Calculated properties

1. ordered Sc$_{0.5}$In$_{0.5}$N (Cm, no. 8), -0.75% strain applied along the [010] axis: DFT-PBE volume 12.2 Å3/atom
2. YNbCS (R3m, no. 160), pressure: 3 GPa: r2SCAN+rVV10 density of states within about 0.2 eV of the Fermi energy 0.245 states/eV per atom, avg. Fermi velocity v$_{F}$ 3.321 10⁵ m/s
3. rock-salt TiN (Fm-3m), -3% biaxial strain in the (001) plane: MEAM (force field) (remark: without LO-TO splitting) highest Γ-point phonon frequency 637 1/cm
4. Li$_{2}$TiTa (Pmm2, no. 25): DFT-PBEsol density of states within about 0.2 eV of the Fermi energy 0.683 states/eV per atom, avg. Fermi velocity v$_{F}$ 4.108 10⁵ m/s
5. MoSeTe (P-6m2, no. 187), under biaxial strain of +2.4% in the (0001) plane: DFT (LDA) lowest optical-branch frequency at the BZ center (negative for an imaginary mode) 29.33 1/cm
6. BaSrZr$_{2}$S$_{6}$ (P-6m2, no. 187), pressure: 1 GPa: DFT-PBEsol volume 23.4 Å3/atom
7. InGa3Sb4 (R3m): PBE+D3(BJ) volume 30.4 Å3/atom
8. BaSrMg4P4 (P-3m1): DFT-PBE volume 24.4 Å3/atom
9. Sr$_{3}$ZrTi$_{2}$O$_{9}$ (P-3m1, no. 164), [11-20]–[0001] shear strain: +0.75%: DFT-PBEsol (remark: doubtful) m$_{h}$* (harmonic average over directions) 1.183 mₑ
10. Ge4SSeTe2 (Pm): rVV10 lattice constant a 4.594 Å, cell length b 4.063 Å, c 11.61 Å, theoretical density 5.033 g/cm³, average nearest-neighbor distance 2.611 Å, cell angle beta (conventional cell) 90.87 degrees
11. ordered SnS$_{0.5}$Se$_{1.5}$, nanosheet: DFT-r2SCAN (remark: doubtful) ionization potential (IP) 6.29 eV
12. TaMoN (R3m, no. 160): DFT-PBE calculated bandgap energy 0.00 eV
13. WMoS4 (P-6m2): PBE+D3(BJ) lattice constant a 3.151 Å, c 12.10 Å, theoretical density 6.509 g/cm³, average nearest-neighbor distance 2.403 Å
14. Bi$_{2}$Se$_{2}$Te, nanosheet: DFT-PBEsol lowest optical-branch frequency at the BZ center (negative for an imaginary mode) 42.04 1/cm
15. BiSbSe$_{3}$ (R3m, no. 160): DFT (LDA) heat of formation -0.28 eV per atom
16. ScYO$_{3}$ (P3m1, no. 156): MACE-MPA-0 (machine-learned potential) heat of formation -3.59 eV per atom
17. Ba$_{3}$Sr$_{3}$Mn$_{2}$N$_{6}$ (P-6, no. 174), under biaxial strain of +1.5% in the (0001) plane: PET-OMat-S (machine-learned potential) strain energy E$_{s}$ 0.840 meV/atom, average of the two in-plane principal stresses (tension taken as positive) 0.376 GPa
18. Hf$_{2}$N$_{2}$O (Cmc2$_{1}$, no. 36), fixed Ti$_{2}$N$_{2}$O cell: DFT-PBE average nearest-neighbor distance 1.965 Å, ⟨d$_{NN}$⟩ (Hf site, 4-fold coordination) 1.999 Å
19. SnCdSe$_{2}$, nanosheet, uniaxial ε = +3% along the shortest lattice translation: r2SCAN+D3(BJ) (remark: doubtful) ionization potential (IP) 5.66 eV
20. PbSc$_{2}$NbO$_{6}$ (R32, no. 155): MACE-MPA-0 (machine-learned potential) (remark: without LO-TO splitting) highest Γ-point phonon frequency 691 1/cm
21. ordered Ge$_{1.5}$Si$_{1.5}$N$_{4}$ (C2, no. 5), under biaxial strain of +3% in the (100) plane: PET-OMAD-S (machine-learned potential) volume 10.7 Å3/atom
22. Pb3HfTi2O9 (P4/mmm): AM05 (remark: doubtful) m$_{h}$* (harmonic average over directions) 1.642 mₑ
23. Pb$_{7}$S$_{4}$Se$_{3}$ (R-3m, no. 166), R-3m site ordering, fraction of unlike pairs = 14%: PET-OMat-S (machine-learned potential) total energy with respect to the R-3m configuration with 29% unlike-atom pairs -0.408 meV/atom
24. zinc-blende HfC (F-43m, no. 216), pressure: 4 GPa: HSE06@PBE (remark: doubtful: the step to a band edge, which was taken from another method's bands, may not hold here) calculated bandgap energy 0.84 eV
25. WAlN$_{2}$ (P3m1, no. 156), under biaxial strain of +3% in the (0001) plane: PW91 density of states within about 0.2 eV of the Fermi energy 0.737 states/eV per atom, avg. Fermi velocity v$_{F}$ 2.243 10⁵ m/s
26. ordered Mg$_{1.5}$Zn$_{1.5}$As$_{2}$ (P-42m, no. 111): DFT-PBE (remark: doubtful: the gap is so narrow that the bands may be crossed or inverted) calculated minimum direct band gap 0.108 eV
27. ordered Ge$_{0.5}$Si$_{0.5}$C (P3m1, no. 156): DFT-HSE06 calculated bandgap energy 3.16 eV
28. NaAu$_{3}$S$_{2}$ (C2/m, no. 12): HSE06@PBE calculated minimum direct band gap 1.920 eV
29. HfTaTiN$_{3}$ (Imm2, no. 44): DFT-PBEsol theoretical density 11.92 g/cm³, average nearest-neighbor distance 2.158 Å, lattice constant a 3.084 Å, cell length b 4.361 Å, c 9.309 Å, ⟨d$_{NN}$⟩ (Ti site, 6-fold coordination) 2.174 Å
30. SbI$_{3}$, nanosheet, biaxial strain ε$_{∥}$ = +0.8%: DFT-r2SCAN CBM depth below vacuum 3.98 eV
31. Cd$_{3}$GaN (Pm-3m, no. 221), fixed Zn$_{3}$GaN cell: DFT-PBEsol average nearest-neighbor distance 2.232 Å, ⟨d$_{NN}$⟩ (Cd site, 2-fold coordination) 2.062 Å
32. tetragonal WSi$_{2}$: DFT-PBEsol heat of formation -0.45 eV per atom; vs experimental value: formation enthalpy = -22.4 kcal/mol (tetragonal)